DFT results

* BiInS3 in Pnma: HSE06 + SOC undoped Seebeck coefficient (a, 900 K) -517 μV/K, undoped Seebeck coefficient (b, 900 K) -708 μV/K, undoped Seebeck coefficient (c, 900 K) -255 μV/K
* Cu3K2P4O12F4 in P21/c, at T = 300 K: DFT (r2SCAN) four phonon percent of heat carrying phonons scattering 12, tunnelling percent of conductivity 41
* NiAlS2 (nickel aluminum sulfide) in I212121: DFT (r2SCAN) rms displacement along one axis at 0 K (Ni) 0.051 Å, rms displacement along one axis at 0 K (Al) 0.052 Å, rms displacement along one axis at 0 K (S) 0.050 Å
* Mg6IrZn12 intermetallic in R-3: DFT (r2SCAN) quadrupole coupling size (Ir) 178 MHz, highest NQR line (Ir) 89.1 MHz
* thortveitite (Sc2Si2O7), Co_Sc center: r2SCAN with HSE06 band edges transition level below conduction band (-1/-2) 0.49 eV
* FeNi4Pt3 intermetallic in Immm: r2SCAN + SOC orbital moments (spins along b, Fe) 0.080 μB, orbital moments (spins along c, Fe) 0.082 μB
* α-W2ZrO8, Cl_O center, 4a position (0.48, 0.48, 0.48), optimal growth conditions for forming this defect: r2SCAN with HSE06 band edges (remark: further charges may be stable) formation energy with Fermi level in mid gap -0.38 eV
* CaRhIn4 in Pmma, holes: HSE06 + SOC Seebeck coefficient at 300 K (doping 1e+21 per cm³) 0 μV/K